Formula & Space group & Theory & Vertical energy gap from the conduction band edge to the next band up [eV] & Closest approach in energy of the top valence band to the next lower band around the VBM [eV] & Smallest principal effective mass of holes [m0] & Depth of the highest opposite-spin valence state below the valence band maximum [eV] & Splitting between the top two valence bands at the VBM [eV] \\
\hline
tetragonal In2ZnO2F4 & P42/mnm, #136 & r2SCAN+rVV10 & 2.68 & 0.00 & 2.00 & 0.00 & 0.00 \\